Simulation summary

At the SCAN level, ordered Sn<sub>0.125</sub>Ge<sub>0.125</sub>Si<sub>0.75</sub>O<sub>2</sub> (C2) shows a hole conductivity effective mass (directional harmonic mean) of 3.360 m_e.
According to DFT (PBEsol), Sn3PbF8 (Pm-3m) has a hole conductivity effective mass (directional harmonic mean) of 2.842 m_e, an arithmetic mean of the Voigt and Reuss shear moduli of 22.73 GPa, a modulus of elasticity (Hill average) of 62.23 GPa, a maximum zone-centre vibrational frequency of the computational cell of 325.6 cm-1, a ν<sub>H</sub> of 0.369 and a longitudinal sound velocity v<sub>l</sub> (polycrystalline) of 4.261 km s⁻¹.